{"compound": "Ti3Mn2Rh", "space_group": "P4/mmm", "method": "r2SCAN", "occupation n_3d per Ti atom": 2.9, "occupied Ti 3d band centre relative to EF [eV]": -2.03, "occupation n_3d per Mn atom": 6.0, "occupied Mn 3d band centre relative to EF [eV]": -1.63, "occupation n_4d per Rh atom": 8.3, "occupied Rh 4d band centre relative to EF [eV]": -3.45}